Calculated properties

According to ωB97X-D3(BJ), the gas-phase oxidative addition Ir(C2H4)Cp + Cl2 → Ir(C2H4)CpCl2 has a Hirshfeld charge of the iridium atom in the product of 0.26 e.
At the ωB97X-D3(BJ) level, the gas-phase oxidative addition Ir(C2H4)Cp + N2H4 → Ir(C2H4)(NH2)2Cp shows a Hirshfeld charge of the iridium atom in the product of 0.31 e.
According to ωB97X-D3(BJ), the oxidative addition of CH4 to Ir(hfac)(CO)2 in the gas phase, giving IrH(hfac)(CH3)(CO)2 (hfac: hexafluoroacetylacetonate) has a Hirshfeld charge of the iridium atom in the product of 0.22 e.
According to ωB97X-D3(BJ), the gas-phase oxidative addition IrCl3 + CH4 → IrH(CH3)Cl3 (remark: a species has a lower, rearranged form) has a Hirshfeld charge of the iridium atom in the product of 0.35 e.